According to harmonic transition-state theory on RPBE//rev-vdW-DF2, the surface reaction CH3OH_ads → CH3_ads + OH_ads on Mo(321) with a Br precoverage of 6.3 × 10¹⁴ atoms/cm² (periodic surface cell of 1.11 square nanometres) (remark: a structure isn't fully relaxed; the layer rearranges into a higher form than its reference, and a lower one may exist; a lower path, on which other bonds change too, may exist; any barrier to entering the layer is left out) has a log10 of the reaction probability per collision from the gas (300 °C, if the layer doesn't block it) of -9.9.